Task: estimate the LAK with a full core hole on r2SCAN geometries result for an O atom (of a hydroxyl; neighbours Zn at 2.05 Å (which has 4 O), In at 2.16 Å (6 O), In at 2.57 Å (6 O); H at 0.968 Å; 0.97 Å from the defect) at interstitial H (charge +1; as a hydroxyl; nearest metals Zn at 2.4 Å, In at 2.6 Å, In at 2.7 Å, Ga at 2.9 Å and In at 3.4 Å) in amorphous InGaZnO4 of low density (5.53 g/cm³) (remark: such values missed their lab check; a learned potential made the glass; includes a lasting rearrangement of the glass).
Answer: oxygen K-edge absorption threshold shift ΔE relative to the same atom in the absence of the defect 1.94 eV and E_centroid(with defect) − E_centroid(without defect) for the same atom's O K-edge absorption 1.10 eV

Q: What does r2SCAN+rVV10 give for the reaction ZnEt2 → ZnEt* + Et* (dissociative adsorption) on InP(110) surface without adsorbates (cell cross-section 1.47 nm² parallel to the surface)?
A: The R(Zn-P) in the transition-state geometry, new bond is 2.42 Å, the R(C-In) in the transition-state geometry, new bond is 2.38 Å, the transition-state interatomic distance of the Zn–C bond broken in the reaction is 2.25 Å and the lower bound on the magnitude of the imaginary frequency at the transition state is 49 cm⁻¹.